Calculated properties

Q: What does LDA+U give for V<sub>2</sub>SiO<sub>5</sub> (I4<sub>1</sub>/amd, no. 141)?
A: The largest spin moment on one atom is 1.895 μB.

Task: estimate the LDA result for As substituting for Se (site 4 of 6) in Cu<sub>3</sub>GaAl<sub>2</sub>Se<sub>6</sub> (C2, no. 5) (substitution level 1/12) (remark: doubtful: it includes the strain energy of another functional's geometry).
Answer: substitution energy 1.3 eV

Task: estimate the HSE06 result for a neutral Cd vacancy (site 1 of 4) in Cd4SeTe3 (Pc) (32-atom cell) (remark: doubtful: the moment doesn't fit the electron count, so bands are partly filled on this k-mesh).
Answer: calculated widest gap near the Fermi level 1.440 eV, calculated gap between filled and empty levels 0.000 eV, net spin moment of the cell 0.750 μB and largest spin moment on one atom 0.130 μB

Task: estimate the HSE06 result for the (110) face of ZrPbO<sub>4</sub> (I4<sub>1</sub>md, no. 109) (9.8 Å thick film).
Answer: calculated smallest direct gap 2.690 eV

Task: estimate the rVV10 result for ordered Hf<sub>0.5</sub>Ti<sub>0.5</sub>PtSe<sub>3</sub>Te (P1, no. 1) (remark: doubtful: it relaxed to a cell whose proportions differ from the given one's by over 8%).
Answer: volume 25 Å³/atom

Q: What does HSE06 give for Ga substituting for Al in NbNi<sub>2</sub>Al (P6<sub>3</sub>/mmc, no. 194) (substitution level 1/8) (remark: doubtful: it includes the strain energy of another functional's geometry)?
A: The substitution energy is 0.3 eV.

Q: What does OFR2 give for Rb<sub>2</sub>NaAs (P6<sub>3</sub>/mmc, no. 194) (remark: doubtful: the gap is so narrow that the bands may be inverted)?
A: The hole mass (harmonic mean over directions) is 0.954 m_e.

Q: What does r2SCAN give for a sheet of PtSnNb2S8?
A: The density of states within about 0.4 eV of the Fermi level is 0.308 states/eV per atom.

Q: What does PBEsol give for SmRhSi<sub>3</sub> (I4mm, no. 107)?
A: The lattice constant a is 4.161 Å and the lattice constant c is 9.804 Å.

Q: What does r2SCAN give for Co substituting for Pd in Heusler TiPd<sub>2</sub>Sn (Fm-3m, no. 225) (substitution level 1/16)?
A: The substitution energy is 0.9 eV.

Q: What does r2SCAN give for Y<sub>2</sub>Mn<sub>2</sub>ReNiSi<sub>4</sub> (I-4, no. 82)?
A: The formation energy is -0.7 eV/atom.

Q: What does HSE06 give for a (110) thin film of TiTa<sub>2</sub>Ru<sub>4</sub>Al (approximately 9 Å thick, with Ir on the outermost Al sites)?
A: The density of states within about 0.2 eV of the Fermi level is 0.485 states/eV per atom.

Task: estimate the BEEF-vdW result for a (10-10) thin film of Sc<sub>3</sub>IrGa<sub>2</sub>Al<sub>3</sub> (slab thickness of about 12 Å, indexed in the ordered cell, Ga atoms nearest the surface replaced with In).
Answer: density of states within about 0.2 eV of the Fermi level 0.778 states/eV per atom

Q: What does HSE06 give for a neutral Si vacancy (next to 3 Hf and 6 Pd) in HfPdSi (P31m, no. 157) (calculated in a cell of 27 atoms) (remark: doubtful: the average over energy may be far from the value at the Fermi level itself, and can even change the other way)?
A: The density of states within about 0.4 eV of the Fermi level is 0.257 states/eV per atom.

Task: estimate the PET-OMat-S (machine-learned potential) result for Sc<sub>2</sub>PdCu<sub>2</sub> (P4/mbm, no. 127) (remark: without LO-TO splitting).
Answer: highest zone-center phonon 265 cm-1

Q: What does HSE06 give for neutral interstitial Mo in ordered W<sub>0.75</sub>Mo<sub>0.25</sub>S<sub>0.5</sub>Se<sub>1.5</sub> (P-6m2, no. 187) (calculated in a cell of 36 atoms)?
A: The calculated widest gap near the Fermi level is 0.475 eV and the calculated gap between filled and empty levels is 0.000 eV.

Q: What does rev-vdW-DF2 give for Nb substituting for Ti in 1T-TiTe<sub>2</sub> (P-3m1, no. 164) (substitution level 1/9)?
A: The density of states within about 0.4 eV of the Fermi level is 0.573 states/eV per atom.

Q: What does rev-vdW-DF2 give for ordered HfS<sub>0.6</sub>SeTe<sub>0.4</sub> (P3m1, no. 156)?
A: The density of states within about 0.4 eV of the Fermi level is 0.229 states/eV per atom.

Task: estimate the r2SCAN result for a (100) thin film of La<sub>3</sub>GeN (slab thickness of about 10 Å, indexed in the ordered cell, La atoms nearest the surface replaced with Lu).
Answer: work function 2.4 eV

Task: estimate the PBEsol result for In<sub>2</sub>AlBSb<sub>4</sub> (Cm, no. 8).
Answer: volume 29 Å³/atom

Task: estimate the r²SCAN+D3(BJ) result for InGa2Te2Se (Cm).
Answer: lattice constant a 17.41 Å, lattice constant b 4.069 Å, lattice constant c 10.97 Å, density 5.323 g/cm³, mean distance to the nearest neighbour 2.564 Å and β of the conventional cell 109.0 °

Q: What does HSE06 give for KCuSe (P6<sub>3</sub>/mmc, no. 194)?
A: The calculated widest gap near the Fermi level is 1.366 eV and the calculated gap between filled and empty levels is 1.366 eV.

Q: What does r2SCAN give for the (101) face of Co<sub>2</sub>Cu<sub>5</sub> (I4/mmm, no. 139) (10.0 Å thick film)?
A: The work function is 4.5 eV.

Q: What does HSE12s give for the (110) face of HfTa<sub>3</sub>WC<sub>5</sub> (I4mm, no. 107) (8.9 Å thick film) (remark: doubtful: it includes the strain energy of another functional's geometry)?
A: The surface energy is 1.5 J/m2.

Task: estimate the HSE06 result for the (100) surface of Pt2Al (Pnma) (5.4 Å film).
Answer: calculated band gap 0.0 eV

Q: What does MS0 give for Li substituting for Ni in CuAl2-type Ta<sub>2</sub>Ni (substitution level 1/8)?
A: The density of states within about 0.4 eV of the Fermi level is 0.931 states/eV per atom.

Task: estimate the HSE06 result for the (11-20) face of PbSnO<sub>3</sub> (R-3c, no. 167) (5.8 Å thick film).
Answer: mean distance to the nearest neighbour 2.035 Å, distance between the film's outermost nuclei 4.466 Å and shortest distance between two atoms 1.978 Å

Task: estimate the r2SCAN result for Zn substituting for Al in MgCu6Al (P-6m2) (1 in 6).
Answer: lattice constant a 5.205 Å, lattice constant c 4.240 Å, mean distance from the doped site to its 12 nearest neighbours 2.604 Å and change in volume per atom -0.075 %

Task: estimate the PET-OMat-S (machine-learned potential) result for a neutral O vacancy (site 1 of 3) in Ti<sub>4</sub>O (Pmmm, no. 47) (30-atom supercell, Ti-rich conditions).
Answer: formation energy 0.0 eV

Task: estimate the rVV10 result for Ti<sub>2</sub>W<sub>2</sub>AlC<sub>3</sub> (P-6m2, no. 187).
Answer: density of states within about 0.4 eV of the Fermi level 0.517 states/eV per atom

Q: What does vdW-DF-cx give for Pb<sub>4</sub>O<sub>2</sub>SBr<sub>2</sub> (C2/m, no. 12)?
A: The calculated smallest direct gap is 1.724 eV.

Task: estimate the HSE06 result for NbNi<sub>2</sub> (P6<sub>3</sub>/mmc, no. 194).
Answer: density of states within about 0.4 eV of the Fermi level 0.981 states/eV per atom